Calculated properties

Crystal  Symmetry  Theory  Calculated min. direct gap (incl. SOC) [eV]
Tl2BaSnSe4  I-42m  r2SCAN+rVV10  1.08
Ba5Bi2OS  P4/mmm, no. 123  r2SCAN+rVV10  0.24
RbCuHfTe2S  Cmcm, no. 63  r2SCAN+rVV10  0.11
C16H11CdIN2O  P-1, no. 2  r2SCAN+rVV10  1.78